Computed values

[PBEsol ΔSCF on r2SCAN+rVV10 geometries] pristine α-Al2O3(0001), Ru atom (bonded to 10 C, and to Al of the surface) of intact adsorbed Ru(EtCp)2, coverage 0.73 × 10¹⁴ cm⁻² (remark: its lab check passed, but had no case like this; its calibration, in a metal, may not carry over; less sure for a transition metal in a compound): Ru 3d5/2 binding energy (referenced to the vacuum level of the adsorbate-free surface, calibrated to one measured line) = 286.06 eV
[rev-vdW-DF2] H-covered Si(001)-2×1, band of the Si-H stretch of SiH bonded to three Si (2 modes per cell) at the reacting site before the step BH3(g) + H* → BH2* + H2(g) (at a surface Si atom), 2.4 nm² cell: mean length of the bonds involved in the stretch = 1.505 angstrom
[harmonic transition-state theory on RPBE//rev-vdW-DF2] MoO* → Mo* + O* on Si-terminated Mo5Si3(110) (remark: the saddle has no imaginary mode on a rigid slab): lg(k_fwd/s⁻¹) at 200 °C = 2.2, lg(k_fwd/s⁻¹) at 300 °C = 3.9, lg(k_fwd/s⁻¹) at 400 °C = 5.2, log10(k_rev/s⁻¹) at 300 °C, per site at unit coverages = 9.0
[LC-ωPBE-D3(BJ)/SMD//B3LYP-D4] SiH3-SiH3 + H3PO4 reaction in water (Si–Si cleavage, cluster model of Si), direct mechanism with no adduct intermediate, 3 additional explicit waters, etchant concentration 1 mol/L (remark: this method missed its lab check): Gibbs energy change ΔG for forming the prereaction complex from the separated reactants at 25 °C = 32.1 kJ mol⁻¹, Gibbs free energy of the transition state (Si–O formation, Si–Si cleavage and 2 H transfers) relative to the separated reactants at 25 °C = 143.1 kJ mol⁻¹, ΔG(separated reactants → product complex) at 25 °C = -41.6 kJ mol⁻¹